r2SCAN run on La(HCO2)3 (R3m) finished: largest ωLO among the polar modes = 3022 cm-1
r2SCAN run on CaLa2B10O19 (C2) finished: largest ωLO among the polar modes = 1520 cm-1
r2SCAN run on BaSm2PtO5 (P4/mbm) finished: largest ωLO among the polar modes = 702 cm-1
r2SCAN run on BaDy2O4 (Pnma) finished: largest ωLO among the polar modes = 580 cm-1